Computed values

* ordered Mg1.5Zn1.5InNS3 (No. 29): an estimate of the branch point (r²SCAN) branch-point energy relative to the valence band maximum 1.72 eV
* ML WSe2 contacted by PtTe2: r²SCAN+rVV10 with HSE06 band edges (remark: this method failed a lab check: a barrier's change between two contacts, against spectra) electron Schottky barrier 0.878 eV, hole Schottky barrier 0.871 eV
* Ti3In (No. 223): DFT-r2SCAN (remark: the magnetic order is undecided) net magnetic moment μ 0.0 μB/atom
* Fm-3m NaCl(110) on Pnma Sb2Se3(101), fit 3: r²SCAN+rVV10 work of separation per unit area 0.201 J m⁻², shortest film–substrate distance 3.18 Å, interfacial dipole shift -0.0153 eV
* TlGa3O6 (No. 33): r²SCAN+rVV10 net magnetic moment μ 0.0 μB/atom
* Au (111) on MgI2 (0001), lattice match 2: r²SCAN+rVV10 shortest film–substrate distance 3.35 Å, interfacial dipole shift 0.887 eV
* Mo (111) on WC (10-11), lattice match 2: r²SCAN+rVV10 work of separation per unit area 5.35 J m⁻², shortest film–substrate distance 2.08 Å, contact potential Vc -0.241 eV
* InAs (110) on BaNb2O6 (010): r²SCAN+rVV10 work of separation per unit area 0.784 J m⁻², shortest film–substrate distance 2.16 Å, interfacial dipole shift 0.419 eV
* hexagonal BN (0001) contacted by Ti3AlN (111): r²SCAN+rVV10 with HSE06 band edges (remark: this method failed a lab check: a barrier's change between two metals on one substrate) electron Schottky barrier 2.16 eV, hole Schottky barrier 3.35 eV
* P-3m1 MgCl2(0001) on R-3 CrCl3(0001): r²SCAN+rVV10 with HSE06 band edges VBO (film − the substrate) -0.544 eV, CBO (film − the substrate) 2.55 eV
* Rh (110) on PrHg (110), lattice match 2: r²SCAN+rVV10 work of separation per unit area 4.01 J m⁻², shortest film–substrate distance 2.72 Å, contact potential Vc 1.15 eV
* ZnGa2O4 (110) on Rb2Se (110), lattice match 2: r²SCAN+rVV10 work of separation per unit area 1.06 J m⁻², shortest film–substrate distance 2.39 Å, interfacial dipole shift 1.75 eV
* junction between Si0.0625Ge0.9375 and Si0.34375Ge0.65625, strained to Ge (001): HSE06 with spin–orbit coupling CBO (second layer − the first layer) -0.183 eV, VBO (first layer − the second layer) 0.160 eV, theoretical bandgap of the first layer 0.760 eV, theoretical bandgap of the second layer 0.737 eV
* Bi4Si3O12 (100) on KAlF4 (001): r²SCAN+rVV10 work of separation per unit area 0.0896 J m⁻², shortest film–substrate distance 2.73 Å, interfacial dipole shift -0.0268 eV
* BeF2 (10-11)/ScF3 (110) heterojunction: r²SCAN+rVV10 with HSE06 band edges VBO (film − the substrate) -0.174 eV, CBO (film − the substrate) 2.10 eV
* RuSi (110)/OsSi (110) heterojunction, lattice match 2: r²SCAN+rVV10 with HSE06 band edges VBO (film − the substrate) -0.221 eV, CBO (film − the substrate) -0.319 eV
* Sb2Te3 (0001) on Ge2Sb2Te5 (0001): r²SCAN+rVV10 work of separation per unit area 0.339 J m⁻², shortest film–substrate distance 3.89 Å, interfacial dipole shift 0.0154 eV
* Ir (001) on a Sr-terminated orthorhombic perovskite-structured SrZrO3 (010) substrate: r²SCAN+rVV10 with HSE06 band edges electron Schottky barrier 2.01 eV
* PbClF (001) on PbS (100): r²SCAN+rVV10 work of separation per unit area 0.454 J m⁻², shortest film–substrate distance 2.96 Å, interfacial dipole shift 0.444 eV
* Cs2S3 (010) on perovskite CaSnO3 (010): r²SCAN+rVV10 work of separation per unit area 0.815 J m⁻², shortest film–substrate distance 2.67 Å, interfacial dipole shift -2.76 eV
* monolayer In2Se3-oct stacked on monolayer CdPSe3: r²SCAN+rVV10 with HSE06 band edges CBO (top layer − the bottom layer) -1.49 eV
* monolayer InSe on NbN(100): r²SCAN+rVV10 with HSE06 band edges (remark: the sheet didn't stay whole; this method failed a lab check: a barrier's change between two contacts, against spectra) electron Schottky barrier 0.358 eV, hole Schottky barrier 2.05 eV
* P2O5 (100) on rhombohedral Al2O3 (01-12): r²SCAN+rVV10 work of separation per unit area 0.358 J m⁻², shortest film–substrate distance 1.92 Å, interfacial dipole shift -0.807 eV
* KBr (100)/GaSe (0001) (P6_3/mmc) heterojunction: r²SCAN+rVV10 with HSE06 band edges VBO (film − the substrate) -1.22 eV, CBO (film − the substrate) 2.50 eV
* ZnSe (110) on Bi2MoO6 (100): r²SCAN+rVV10 work of separation per unit area 0.689 J m⁻², shortest film–substrate distance 1.99 Å, interfacial dipole shift 0.763 eV
* LiCl (100) on GaAs (100): r²SCAN+rVV10 work of separation per unit area 0.227 J m⁻², shortest film–substrate distance 2.91 Å, interfacial dipole shift -0.616 eV
* alpha-YAl3: DFT-r2SCAN G 45 GPa, Young modulus 112 GPa
* RuAl (110) on an orthorhombic perovskite-structured YAlO3 (100) substrate: r²SCAN+rVV10 (remark: this method failed a lab check: a work of adhesion's change between two substrates) interface separation energy 1.51 J m⁻², work of adhesion (capped at twice the metal surface energy) 1.51 J m⁻², Young's contact angle 116 degrees
* Yb3Ge5 on Si(111): r²SCAN with HSE06 band edges electron Schottky barrier 0.266 eV, hole Schottky barrier 0.853 eV
* Fm-3m Ir(100) on P63mc GaN(11-20): r²SCAN+rVV10 (remark: this method failed a lab check: work of separation) work of separation per unit area 3.19 J m⁻²
* CdSiAs2 (110)/HgCdTe2 (100) [zincblende (110)] heterojunction: r²SCAN+rVV10 with HSE06 band edges VBO (film − the substrate) -0.0169 eV, CBO (film − the substrate) 1.00 eV
* LiCl (100) on CuInSe2 (101): r²SCAN+rVV10 work of separation per unit area 0.182 J m⁻², shortest film–substrate distance 2.66 Å, interfacial dipole shift -0.819 eV